First-principles data

* CdB₂O₄ in I4/m: MACE-MPA-0 (machine-learned potential) V/N 11.0 Å³/atom